compound & theory & remark & result \\
\hline
Ba$_2$TiSi$_2$O$_8$(100) (P4bm)/NiTiO$_3$(0001) (R$\bar{3}$) stack & r²SCAN+rVV10 & - & separation work 1.28 J m-2; shortest interfacial contact distance 1.99 Å; interfacial dipole -0.375 eV \\
BeO$_2$H$_2$(001) (P2$_1$2$_1$2$_1$)/PbSe(110) (Fm$\bar{3}$m) stack, lattice match 3 & r²SCAN+rVV10 & - & separation work 0.424 J m-2; shortest interfacial contact distance 2.30 Å; interfacial dipole 0.0324 eV \\
Au(100) (Fm$\bar{3}$m)/CaIn$_2$P$_2$(0001) (P6$_3$/mmc) stack, lattice match 2 & r²SCAN+rVV10 & this method failed a lab check: work of separation & separation work 2.35 J m-2 \\
PrHg(100) (Pm$\bar{3}$m)/Cr(100) (Im$\bar{3}$m) stack & r²SCAN+rVV10 & - & separation work 2.25 J m-2; shortest interfacial contact distance 2.84 Å; interfacial contact potential -0.604 eV \\
CaF$_2$(111) (Fm$\bar{3}$m)/Bi$_2$Te$_2$Se(0001) (R$\bar{3}$m) stack & r²SCAN+rVV10 & - & separation work 0.203 J m-2; shortest interfacial contact distance 3.25 Å; interfacial dipole -0.157 eV \\
LaS(100) (Fm$\bar{3}$m)/NiS(11$\bar{2}$0) (R3m) stack & r²SCAN+rVV10 & - & separation work 2.15 J m-2; shortest interfacial contact distance 2.76 Å; interfacial contact potential -3.66 eV \\
Hf$_3$AlN(001) (Cmcm)/ZnS(10$\bar{1}$0) (P6$_3$mc) [4H polytype] stack & r²SCAN+rVV10 & this method failed a lab check: work of separation & separation work 1.74 J m-2 \\
MoS$_2$(0001) (R3m)/PbSe(111) (Fm$\bar{3}$m) stack & r²SCAN+rVV10 & - & separation work 0.282 J m-2; shortest interfacial contact distance 3.24 Å; interfacial dipole 0.876 eV \\
CaF$_2$(110) (Fm$\bar{3}$m)/YScO$_3$(100) (Pnma) stack & r²SCAN+rVV10 & - & separation work 1.25 J m-2; shortest interfacial contact distance 2.24 Å; interfacial dipole -1.47 eV \\
Fe(110) (Im$\bar{3}$m)/W(110) (Im$\bar{3}$m) stack, lattice match 3 & r²SCAN+rVV10 & - & separation work 5.63 J m-2; shortest interfacial contact distance 2.56 Å; interfacial contact potential 0.0913 eV \\
Pnnm CaCl2(010) on P4/nmm LaCuOS(101), fit 2 & r²SCAN+rVV10 & - & separation work 0.906 J m-2; shortest interfacial contact distance 2.26 Å; interfacial dipole 0.615 eV \\
GeSb$_2$Te$_4$(0001) (R$\bar{3}$m)/BaCu$_2$Se$_2$(101) (Pnma) stack & r²SCAN+rVV10 & - & separation work 0.381 J m-2; shortest interfacial contact distance 2.68 Å \\